compound	symmetry	case	functional	remark	result	expt.
amorphous InGaZnO4 of low density (5.24 g/cm³)	-	Ga atom (bonded to 5 O; 3.53 Å from the defect) at an O vacancy holding one H (charge -1; as H on metal; the missing O was bonded to 1 Ga and 2 Zn; nearest metals Zn at 1.3 Å, Zn at 1.6 Å, Ga at 1.7 Å, In at 3.1 Å and Zn at 3.5 Å)	DFT (r2SCAN)	such values missed their lab check; a learned potential made the glass; metals trap two of the electrons, and in HSE06 such forms are almost never as stable as charge +1	quadrupole coupling C_Q of ⁷¹Ga -11.5 MHz; field-gradient asymmetry η 0.86	-
O adsorbed on clean Cu(110), coverage 8.4 nm⁻²	-	0.72 nm² cell	RPBE//r2SCAN+rVV10	a rebuilt layer, which a real surface needn't reach; r2SCAN+rVV10 missed its lab check on level shifts	work function 4.52 eV; change in work function from the unmodified surface 0.22 eV	-
CuAu-I ordered InGaAs2	-	diffusion of interstitial sodium, an ordered alloy, path: the lowest for long-range travel within one plane, charge +1	DFT (r2SCAN)	a rival form or path lies close; not checked against measurements	lowest principal value of the saddle's elastic dipole less the ground state's orientation average (positive if it expands the crystal) -3.1 eV; middle principal value of the saddle's elastic dipole less the ground state's orientation average (positive if it expands the crystal) 3.2 eV; highest principal value of the saddle's elastic dipole less the ground state's orientation average (positive if it expands the crystal) 4.0 eV	-
the reaction SiH2Cl* → SiHCl* + H* on Si-terminated TaSi2(10-12)	-	-	rev-vdW-DF2	not checked against measurements	reaction energy (each species adsorbed separately) -0.26 eV	-
one F atom adsorbed on the Ta-terminated side of a clean θ-TaN(0001) slab	-	-	transition-state theory on rev-vdW-DF2	the same calculation in r2SCAN+rVV10 missed its lab check on barriers	rate per path of hopping in the easiest direction (25 °C) 180000 s⁻¹; rate per path of hopping in the easiest direction (100 °C) 5.9e+06 s⁻¹; rate per path of hopping in the easiest direction (250 °C) 3.1e+08 s⁻¹; rate per path of hopping in the easiest direction (400 °C) 2.8e+09 s⁻¹	-
gas-phase DEA reaction NiHBr + e⁻ → NiH + Br⁻	-	-	ωB97M-V//ωB97X-D3(BJ)	not checked against measurements	thermochemical threshold energy at 0 K -0.48 eV	-
N at the coincidence interface of Cu(111) with Ta-terminated trigonal Ta2N(0001)	-	one solute atom per 0.72 nm², matched at 13:9 surface cells, rotated by 13.9°, Ta2N strained by -1.2% and -1.2%	DFT (r2SCAN)	not checked against measurements; an idealized interface, with no sites tried inside the Ta2N; the conductor would break within itself first	free-surface segregation energy from an interstitial site in bulk Cu (negative if bound) (solute on the Ta2N fracture surface) -4.45 eV	-
SiN(CH3)2* -> N(CH3)2* + Si* on δ-Ni2Si(100) with Ni termination, in the b < a < c setting	-	-	harmonic transition-state theory on optB88-vdW//rev-vdW-DF2	the same calculation in rev-vdW-DF2 missed its lab check on barriers	log10 of the forward rate constant in s⁻¹ (200 °C) 3.6; log10 of the forward rate constant in s⁻¹ (300 °C) 5.1; log10 of the forward rate constant in s⁻¹ (400 °C) 6.1	-
reaction Pt(CH3)2(cod)(g) + 1/2 Si2Cl6(g) → PtSi(s) + CH2CHCCH(g) + 1/2 C2H4(g) + 3/2 C2H2(g) + 2 CH3(g) + 3 HCl(g)	-	cod: 1,5-cyclooctadiene	rev-vdW-DF2	this method missed its lab check, putting depositions too far uphill	electronic reaction energy 10.71 eV; reaction free energy with each gas at 1 bar (200 °C) 4.74 eV; reaction free energy with each gas at 1 bar (300 °C) 3.67 eV; reaction free energy with each gas at 1 bar (400 °C) 2.60 eV	-
otherwise clean Si(001)-2×1, with one P atom in the nearest like top site that isn't bonded to the site	-	reaction H* + H* → H2(g) (recombinative desorption) at the two atoms of one dimer (Si-H and Si-H), 2.36 nm² cell	r2SCAN+rVV10	-	zero-point correction to the activation barrier -0.10 eV; zero-point correction to the reaction energy (to the separated products) -0.16 eV	-
Si vacancy near the interface of SiO2 on 4H-SiC(11-20)	-	6.8 Å into the 4H-SiC from interface 2, at a site bonded to 4 C	TASK	one site in one model; a metastable level in HSE06; the defect moves or rebonds away from this site; the same calculation in HSE06 missed its lab check	transition level above valence band of 4H-SiC (+1/-1) 1.40 eV	-
SiOF(OH)⁺ → SiOF⁺ + OH (gas phase)	-	-	ωB97M-V//ωB97X-D3(BJ)	not checked against measurements	dissociation energy at 0 K 4.48 eV	-
AlMe2(OiPr) adsorbed on bare Ru(0001)	-	coverage 0.99 per nm², reacted: split into AlC4H10O (on Ru) and CH3 (on Ru), 1 Al-C bond opened	vdW-DF2	the same calculation in r2SCAN+rVV10 missed its lab check; counts from the monomer, though the vapour can be largely dimers; other products may be lower	reactive adsorption energy from the gas (negative if exothermic) -1.44 eV	-
Sb substituting for one Si atom in the outermost atomic layer of Si-terminated NiSi2(111)	-	-	rev-vdW-DF2	-	height of Sb above the clean surface's top atoms 0.59 Å; displacement of Sb from the lattice site 0.59 Å; distance from Sb to the nearest Ni 2.60 Å; distance from Sb to the nearest Si 2.99 Å; Bader charge of Sb 0.29 e; largest displacement of a host atom 0.03 Å	-
amorphous phase of In-Ga-Zn-O with 3:1:2 cation stoichiometry	-	In atom (neighbours O at 2.05, 2.11, 2.18 and 2.28 Å; nearest metal Zn at 2.91 Å; 2.23 Å from the defect) at an O vacancy (charge +1; the missing O was bonded to 2 In and 1 Ga; nearest metals Ga at 1.7 Å, In at 2.2 Å, In at 2.4 Å, Ga at 3.2 Å and Zn at 3.4 Å)	LAK on r2SCAN geometries	a learned potential made the glass; it may ionize in a larger cell; this form is never the stable one in HSE06	net s spin on the atom (in its PAW sphere) 0.027 electrons; net p spin on the atom (in its PAW sphere) 0.038 electrons; net d spin on the atom (in its PAW sphere) 0.018 electrons	-
amorphous phase of In-Ga-Zn-O with 2:2:1 cation stoichiometry	-	Ga atom (bonded to 5 O; 2.42 Å from the defect) at interstitial H (charge +1; as a hydroxyl; nearest metals Ga at 2.4 Å, Zn at 2.5 Å, Ga at 2.5 Å, Ga at 2.8 Å and In at 2.9 Å)	LAK on r2SCAN geometries	such values missed their lab check; a learned potential made the glass; includes a lasting rearrangement of the glass	quadrupole coupling C_Q of ⁷¹Ga 16.9 MHz	-
the aqueous cleavage of the Si-N bond of SiF3-N(SiH3)2 (a cluster model of silicon nitride) by F⁻	-	3 further explicit waters, etchant at 1 mol/L, associative path	DLPNO-CCSD(T)/CBS//B3LYP-D4 plus ωB97M-V/SMD solvation	this method missed its lab check; ωB97M-V's Si-N barriers are far below those from measured etch rates	Gibbs energy barrier at 25 °C (largest rise from the reactants or any minimum reached first) 76.4 kJ/mol; log10 of the Eyring rate per bond in s⁻¹ (25 °C, 1 mol/L of etchant) -0.6	-
diamond-cubic Ge	Fd-3m	vacancy of Ge, at the measured lattice, charge -1, spin 1/2, about Cs symmetry, nucleus: Ge with 4 Ge at 2.45 to 2.49 Å, 2.49 Å from the atom with the most spin, mean of 2 alike	DD-PBE0 on HSE06 geometries	probably depends on the cell's size; sensitive to the k-mesh; rough, as it's sensitive to the k-mesh; the isotropic part lacks core polarization	isotropic ⁷³Ge hyperfine coupling a -6.31 MHz; axial ⁷³Ge hyperfine coupling b (A∥ = a + 2b) -1.94 MHz	-
vacuum-separated Hf0.5Zr0.5O2 (001) slab containing 2 cation planes and constructed from the non-centrosymmetric orthorhombic structure (space group Pca2_1)	-	polar axis c, Hf and Zr in alternate planes, 1×2 cell, with 1 × (O²⁻ added on the positive face and O²⁻ taken off on the negative face) per 53 Å² cell, faces named by its polarization as cut	LDA on r2SCAN+rVV10 geometries	not checked against measurements	energy of the crystal that it was cut from relative to the bulk monoclinic (P21/c) phase 43.9 meV per cation	-
amorphous In-Ga-Zn oxide (In:Ga:Zn = 1:1:2)	-	O atom (bonded to 1 In and 3 Zn; 2.99 Å from the defect) at interstitial H (charge -1; as H on metal; nearest metals Zn at 1.7 Å, In at 2.0 Å, Zn at 2.5 Å, Ga at 3.1 Å and Zn at 3.1 Å)	HSE06 on r2SCAN geometries	such values missed their lab check; a learned potential made the glass; usually not the lowest form at this charge	quadrupole coupling C_Q of ¹⁷O -2.48 MHz	-
the gas-phase reaction W(NMe2)6 + H2O → W(NMe2)5(OH) + HNMe2	-	-	transition-state theory on ωB97M(2)//PBE0-D3(BJ)	not checked against measurements; the barrier from the reactants' complex may be much higher	log10 of the rate per molecule in s⁻¹ under 100 Pa of the co-reactant (200 °C) -19.7; log10 of the rate per molecule in s⁻¹ under 100 Pa of the co-reactant (300 °C) -15.9; log10 of the rate per molecule in s⁻¹ under 100 Pa of the co-reactant (400 °C) -13.2	-
Br⁻ formation from gaseous CClBr2 by electron-induced ion-pair dissociation, leaving CClBr⁺	-	-	PBE0-D3(BJ)//ωB97X-D3(BJ)	not checked against measurements	thermochemical threshold energy at 0 K 8.02 eV	-
Si	-	C_Si-Cr_i, charge 0, spin 2, about Cs symmetry, nucleus: Si with 4 Si at 2.36 Å, 3.3 Å from the atom with the most spin	DD-PBE0 on HSE06 geometries	the isotropic part lacks core polarization	isotropic ²⁹Si hyperfine coupling a -8.33 MHz; axial ²⁹Si hyperfine coupling b (A∥ = a + 2b) 0.34 MHz	-
3C-SiC	-	W_Si	r2SCAN with HSE06 band edges	spin-orbit coupling matters here, and is left out; less sure for a partly filled d or f shell	transition level above valence band (+2/+1) 1.28 eV; transition level below conduction band (+2/+1) 0.95 eV; transition level above valence band (+1/0) 1.88 eV; transition level below conduction band (+1/0) 0.35 eV	SiC (4H, P63mc): defect level below the conduction band = 1.45 eV (for W, deep donor (+/0), approximate optical photoionization threshold, photo-induced absorption threshold)
gas-phase reaction HF + Si(OCH3)(OSiH3)3 → CH3OH + SiF(OSiH3)3	-	second reactant: a molecular model of a methoxy group; surface modeled: silica	PBE0-D3(BJ)//ωB97X-D3(BJ)	not checked against measurements	activation enthalpy at 298 K (from separated reactants, singlet path) 48.1 kJ/mol	-
reaction CuCl* + H* → Cu* + HCl* on Al-terminated θ-CuAl2(001)	-	-	rev-vdW-DF2	this method missed its lab check; a lower minimum lies just before the saddle	activation barrier from the separately adsorbed reactants 1.60 eV	-
Ca2Pd2Ag	Immm	r2SCAN structure, axes a < b < c	LAK	-	mean Fermi velocity 8.24 ×10⁵ m/s	-
clean α-Al2O3(0001) slab	-	F atom (in C5HF6O2; bonded to C; one of 6 alike) of reacted hexafluoroacetylacetone (enol) (split into C5HF6O2 (on Al) and H (on O)), coverage 0.73 per nm²	r2SCAN on r2SCAN+rVV10 geometries	other products may be lower	Bader charge of F (ground state) -0.66 e; Bader charge of F (with the core hole, counting its charge) 0.07 e; adsorbate's gain of Bader electrons with the core hole (which overstates the charge transfer) 0.07; range of the initial-state F 1s shifts over the like atoms (highest less lowest) 0.17 eV	-
amorphous phase of In-Ga-Zn-O with 5:1:3 cation stoichiometry	-	In atom (with a share of the trapped electrons; neighbours O at 2.15, 2.15, 2.22 and 2.28 Å; nearest metal Ga at 2.67 Å; 2.69 Å from the defect) at interstitial H (charge -1; as a hydroxyl; nearest metals Ga at 2.4 Å, In at 2.4 Å, In at 2.7 Å, Ga at 2.9 Å and In at 2.9 Å)	LAK ΔSCF on r2SCAN geometries	not checked against measurements; a learned potential made the glass; the structure isn't a minimum in HSE06; metals trap two of the electrons, and in HSE06 such forms are almost never as stable as charge +1; includes a lasting rearrangement of the glass; without the cell's charged background, about 0.2 eV higher per unit of positive charge	core-level In 3d binding-energy shift (relative to its element's mean in the defect-free film) 0.07 eV	-
single Mo adatom at a close-packed step on Mo(110) with Ge in every other edge site	-	-	r2SCAN+rVV10	this method missed its lab check on metal adatoms; the adatom is metastable, as it's lower once it enters or rearranges the surface; the slab's magnetism may be an artefact; the added element's arrangement is assumed	adsorption energy at the step's foot, from the free atom (negative if bound) -5.179 eV	-
dissociation of TiI4* into TiI3* and I* on the Si-terminated C54 TiSi2(111) surface precovered with 17.6 Ti atoms/nm²	-	1.36 nm² cell	RPBE//rev-vdW-DF2	an adsorbed state may be short-lived; it may split as it lands	activation barrier from the adsorbed reactant 0.02 eV	-
gas-phase reaction V(NEt2)4 → V(NEt2)3 + NEt2	-	-	a collision-limit estimate on ωB97M-V//PBE0-D3(BJ)	not checked against measurements	log10 of an upper bound on the high-pressure rate constant in s⁻¹ (200 °C) -8.7; log10 of an upper bound on the high-pressure rate constant in s⁻¹ (300 °C) -3.5; log10 of an upper bound on the high-pressure rate constant in s⁻¹ (400 °C) 0.2	-